Calculated properties

When Co2Ni3 (C2/m) is calculated with MACE-MPA-0 (machine-learned potential), the Debye temperature ΘD from the average sound velocity is 535.6 K.